amorphous-phase HfOF$_{2}$, reaction Hf* + 4 F* + 3 SiH4(g) → Hf vacancy + HfH3F(g) + 3 SiH3F(g) at a top Hf atom (originally bonded to 6 F), 1.39 nm^2 surface supercell by ωB97M-V//r2SCAN+rVV10 (remark: r2SCAN+rVV10 missed its lab check on which materials etch; one site of one small amorphous model) -> net reaction energy per atom removed 6.29 eV
adsorbed SiH$_{3}$SiH$_{2}$SiH$_{2}$ on the silicon-terminated (111) surface of CoSi$_{2}$ already bearing 1.8 PF$_{3}$ per square nanometer, cell cross-section 1.12 nm^2 by rev-vdW-DF2 (remark: this method missed its lab check on clean surfaces; a pose with a barely broken bond is lower; an adsorbed state may be short-lived) -> change in adsorbate binding energy from the clean surface (positive = weakened, negative = strengthened) 0.06 eV